Calculated properties

With HSE06 hybrid DFT, we obtain for the (110) facet of Ba<sub>2</sub>PoMnO<sub>6</sub> in Fm-3m, #225 (slab thickness = 11.6 Å) (remark: not the ground state) a net magnetic moment of 0.30 μB per atom.
Calculations on Pd substituting for Y (site 1 of 2) in cubic Y2O3 in Ia-3 (1 in 16) with optPBE-vdW (remark: doubtful: it includes the strain energy of another functional's geometry) yield a substitution energy of 9.29 eV.
Calculations on Nb<sub>12</sub>Cu<sub>3</sub>Pb in Fm-3, #202 with rVV10 yield a volume of 17.8 Å³ per atom.
Calculations on the (11-20) facet of In<sub>2</sub>GaPSb<sub>2</sub> in P3m1, #156 (slab thickness = 4.4 Å) with r2SCAN meta-GGA yield an ionization potential of 5.20 eV.